Calculations on the band of the antisymmetric C-H stretch of CH3 bonded to N (the highest in wavenumber of 3 such; 3 modes per cell) at the reacting site after the step Hf-O-H* + SiH(NMe2)3 → Hf-O-SiH(NMe2)2* + HNMe2 (earlier: HfCl4 binds at O-H and loses Cl as HCl, then H2O replaces the grafted group's Cl with OH, releasing HCl (three times)) on hydroxylated α-cristobalite SiO2(101) (single silanols, 4.9 OH/nm²) (cell area 1.6 nm²) with r2SCAN+rVV10 (remark: such values missed their lab check in r2SCAN+rVV10; the product may have lower forms) yield an intensity-weighted band centre (harmonic) of 3115 cm-1, an anharmonic frequency (Morse estimate) of 2987 cm-1 and a harmonic frequency of the deuterated isotopologue (D replacing H) of 2307 cm-1.